Within r²SCAN, Si3CGe2 (space group P3m1) is found to have a N(E) within ~0.4 eV of EF of 0.110 states/eV per atom. ScIrAs (space group P-62m) was studied in r²SCAN, where its N(E) within ~0.4 eV of EF equals 0.465 states/eV per atom. A neutral Ga vacancy (next to 5 Al and 7 Ga) in GaAl (space group Pm) (32-atom cell) was studied in PBE+D3, where its N(E) within ~0.4 eV of EF equals 0.366 states/eV per atom. Fe2CoNiB4 (space group Pm) was studied in GGA-PBE, where its N(E) within ~0.4 eV of EF equals 0.556 states/eV per atom, its spin polarization near the Fermi level equals -39.61 % and its maximum spin magnetic moment on a single atom equals 0.736 μB. Nb_Ti (site 1 of 2) in Ti4Si3Ge (space group Pmmm) (12.5% Nb doping) was studied in GGA-PBEsol, where its N(E) within ~0.4 eV of EF equals 0.610 states/eV per atom. Within GGA-PBE, a neutral Ba vacancy (site 1 of 2) in Ba3CaRu2O9 (space group P-3m1) (30-atom cell) (remark: doubtful) is found to have a N(E) within ~0.4 eV of EF of 0.557 states/eV per atom. SnSi5C3Ge3 (space group P3m1) was studied in GGA-PBE, where its N(E) within ~0.4 eV of EF equals 0.129 states/eV per atom. B27 TiSi was studied in RPBE, where its N(E) within ~0.4 eV of EF equals 0.422 states/eV per atom. Within PBE+D3(BJ), I_Te in ZrTe2 (space group P-3m1) (25% I-doped, under +1% (0001) epitaxial strain) is found to have a N(E) within ~0.4 eV of EF of 0.470 states/eV per atom. Ge_Si (q = 0) (next to 3 Si and 1 Sn) in Si3GeSn2 (space group P3m1) (24-atom host supercell) was studied in vdW-DF-cx (remark: doubtful), where its N(E) within ~0.4 eV of EF equals 0.215 states/eV per atom. Within GGA-PBEsol, Mg_In (q = 0) (next to 6 In and 6 Zr) in MgZrInC (space group P-6m2) (32-atom host supercell) is found to have a N(E) within ~0.4 eV of EF of 0.351 states/eV per atom. NbW2MoS8 (space group P-6m2) was studied in LDA, where its N(E) within ~0.4 eV of EF equals 0.188 states/eV per atom. PdNiGe (space group Pmn2_1) was studied in GGA-PBEsol, where its N(E) within ~0.4 eV of EF equals 0.383 states/eV per atom, its modulus of rigidity (Hill average) equals 35.48 GPa and its E_Hill equals 99.58 GPa. Within r²SCAN, L10 PdAu (space group P4/mmm) (remark: doubtful) is found to have a N(E) within ~0.4 eV of EF of 0.623 states/eV per atom. A neutral Sn-on-S antisite (next to 2 Ge and 1 Si) in SnSiGe2S4Se4 (space group Pm) (24-atom cell) was studied in r²SCAN+rVV10, where its N(E) within ~0.4 eV of EF equals 0.209 states/eV per atom. A neutral H interstitial in In2NP (space group R3m) (28-atom cell) was studied in GGA-PBE, where its N(E) within ~0.4 eV of EF equals 0.102 states/eV per atom.